Computed values

At the DFT (PBE) level, MgSc2PbO6 (Imm2) shows a computed band gap of 0.68 eV. At the MACE-MPA-0 (machine-learned potential) level, Sr₂InTaO₆ (P2₁/c, no. 14) shows an energy of formation of -2.85 eV/atom. At the Tersoff (force field) level, Ge (Cmcm, no. 63) shows a lowest optical phonon at the zone centre (negative if imaginary) of 28.32 cm⁻¹. At the DFT (PBE) level, InGaS₃ (R3c, no. 161) (+1.6% (0001) biaxial strain) shows an energy relative to the unstrained cell of 4.933 meV/atom and a mean in-plane stress, positive in tension of 2.405 GPa. At the r2SCAN+rVV10 level, Pt₃SSe₅ (P3m1, no. 156) (remark: doubtful: it includes the strain energy of another functional's geometry) shows an energy of formation of -0.44 eV/atom. Experimentally, ZnS (P63mc) has a band gap of 3.91 eV (2H, 2 K, gap at Gamma). At the PW91 level, wurtzite ZnS (P63mc) shows a computed band gap of 2.26 eV. At the r2SCAN+rVV10 level, MoCrS₄ (P-6m2, no. 187) (+2.4% (0001) biaxial strain) shows a lowest optical phonon at the zone centre (negative if imaginary) of 32.05 cm⁻¹. According to LAK, In₃GaAlSb₅ (Cm, no. 8) (remark: doubtful: it includes the strain energy of another functional's geometry) has an energy of formation of -0.29 eV/atom.